## (101)-oriented α-cristobalite SiO2 with a single-silanol surface concentration of 4.9 × 10¹⁴ cm⁻², V atom (in Cl2H2O2V; bonded to 2 O and 2 Cl, and to O of the surface) of the adsorbed product of the step O-VOCl2* + H2O → O-VCl2(OH)2* (earlier: VOCl3 binds at O-H and loses Cl as HCl), adsorption density 0.61 nm⁻²
HSE06 ΔSCF on r²SCAN+rVV10 geometries results
remark: its lab check passed, but had no case like this; its calibration, in a metal, may not carry over; the product may have lower forms; less sure, as electrons probably drifted into a level that the hole pulls down; less sure for a transition metal in a compound
core-level V 2p3/2 binding energy (from the vacuum level of the adsorbate-free surface, calibrated to one measured line): 524.22 eV